- Al2CuCo (P4/mmm, tetragonal), neutral point defect Cu_{Al}, supercell of 32 atoms: GGA-PBE density of states within about 0.4 eV of the Fermi energy 0.419 states/eV per atom, electron spin polarization in an energy window around EF 2.15 %, net magnetic moment of the simulation cell (spin only) 3.611 Bohr magnetons, maximum local spin moment 0.507 Bohr magnetons
- ordered W0.25Mo0.75S0.75Te1.25 (P1, triclinic): r²SCAN+rVV10 lattice parameter a 3.402 Å, cell length b 5.864 Å, length of lattice vector c 14.05 Å
- (010)-oriented Y5Gd surface (Amm2, orthorhombic), 3.6-Å-thick slab: SevenNet-l3i5 (machine-learned potential) (remark: doubtful) surface energy per unit area 0.79 J m-2
- MnP-type NiSi (Pnma), (100) surface, 7.7 Å film: GGA-PBEsol density of states within about 0.2 eV of the Fermi energy 0.582 states/eV per atom
- epsilon-FeSi (P213), (001) surface, 11.2 Å film: MACE-MPA-0 (machine-learned potential) surface energy per unit area 2.09 J m-2
- 1T-HfSe2, two-dimensional structure, 1L: WC valence band maximum below the vacuum level 5.57 eV
- ordered In0.6Al0.4As (R3m, rhombohedral), point defect Hg_{In} (site 2 of 3), on 1 of 12 sublattice sites: HSE (remark: doubtful) calculated widest DOS gap near the Fermi level EF 0.681 eV, net magnetic moment of the simulation cell (spin only) 0.000 Bohr magnetons, maximum local spin moment 0.000 Bohr magnetons
- AuPt (P4/mmm, tetragonal): PW91 (remark: doubtful) density of states within about 0.4 eV of the Fermi energy 0.829 states/eV per atom